Simulation summary

zinc-blende InP (F-43m), Y on In's site, charge 0, atom: P with 3 In at 2.55 Å and 1 Y at 2.68 Å, 2.7 Å from the defect | DFT-r2SCAN | P Bader charge q (ground state): -1.07 e | Δq_Bader(P) relative to the pristine bulk: -0.25 e
zinc-blende GaP (F-43m), vacancy of Ga next to interstitial H, charge -2, atom: P with 3 Ga at 2.31 to 2.32 Å, 2.2 Å from the defect | DFT-r2SCAN | P Bader charge q (ground state): -0.71 e | Δq_Bader(P) relative to the pristine bulk: 0.09 e